compound  space group  theory  L* (CIELAB colour)  a* value  colour coordinate b*  chroma C*
Ti2FeCo3  R-3m  r²SCAN  81  5  1  5
Zr₆MnGe₂  P-62m, hexagonal  r²SCAN  77  1  3  3
LaPd₂Sn₂  P4/nmm, tetragonal  r²SCAN  77  -1  22  22
Sc4ZnC2Sb  P-6m2  r²SCAN  75  -1  2  2
CaTa₄N₆  Cmcm, orthorhombic  r²SCAN  75  3  18  19
Nb₂CP MAX phase  -  r²SCAN  76  2  3  4
LaPd₄Se₂  P4₂/mnm, tetragonal  r²SCAN  75  1  6  6
Ag₃ZnGa₂  Pmmn, orthorhombic  r²SCAN  90  1  2  2
ScHf₄S₈  R-3m, rhombohedral  r²SCAN  46  5  -25  25
Fe₂Ge₃  R-3c, rhombohedral  r²SCAN  78  0.00  0.00  1
Sr₂Pd₁₂P₇  P-3, trigonal  r²SCAN  77  0.00  9  9
ordered BaIn₀.₅Al₃.₅  P-4m2, tetragonal  r²SCAN  83  0.00  -3  3
MgCoRh₂C  P4/mmm, tetragonal  r²SCAN  80  3  3  4
TaNb3C2As2  P3m1  r²SCAN  77  1  7  7
La₂Cu₄GaAl  P-3m1, trigonal  r²SCAN  81  -1  11  11
Sc₂IrGe  P2₁/m, monoclinic  r²SCAN  76  -1  4  4